Computed values

ωB97M-V//ωB97X-D3(BJ) predicts that gaseous VBr (name: vanadium monobromide) (remark: not a one-electron transition, so may not be a spectrum's first strong band) has a V 3d share of the orbital emptied by vertical ionization of 84 %, a Br 4p share of the orbital emptied by vertical ionization of 13 % and a root-mean-square radius of the orbital emptied by vertical ionization of 1.3 Å. ωB97M-V//ωB97X-D3(BJ) predicts that gaseous VO(OH)2 (name: dihydroxooxovanadium) has a V 3d share of the orbital emptied by vertical ionization of 73 %, a V 4s share of the orbital emptied by vertical ionization of 13 %, a O 2p share of the orbital emptied by vertical ionization of 12 % and a root-mean-square radius of the orbital emptied by vertical ionization of 1.1 Å. ωB97M-V//ωB97X-D3(BJ) predicts that gaseous V(OH)3 (name: trihydroxovanadium) has a V 3d share of the orbital emptied by vertical ionization of 80 %, a O 2p share of the orbital emptied by vertical ionization of 13 %, a share of the orbital emptied by vertical ionization that lies outside the free atoms' occupied shells of 4 % and a root-mean-square radius of the orbital emptied by vertical ionization of 1.1 Å. ωB97M-V//ωB97X-D3(BJ) gives gaseous V(SH)4 (name: tetrakis(sulfanyl)vanadium) a V 3d share of the orbital emptied by vertical ionization of 86 %, a S 3p share of the orbital emptied by vertical ionization of 7 % and a root-mean-square radius of the orbital emptied by vertical ionization of 1.2 Å. ωB97M-V//ωB97X-D3(BJ) gives gaseous VCp2 (name: bis(cyclopentadienyl)vanadium) a V 3d share of the orbital emptied by vertical ionization of 91 %, a C 2p share of the orbital emptied by vertical ionization of 8 % and a root-mean-square radius of the orbital emptied by vertical ionization of 1.2 Å. ωB97M-V//ωB97X-D3(BJ) gives gaseous V(OH)2 (name: dihydroxovanadium) a V 3d share of the orbital emptied by vertical ionization of 56 %, a V 4s share of the orbital emptied by vertical ionization of 39 % and a root-mean-square radius of the orbital emptied by vertical ionization of 1.4 Å.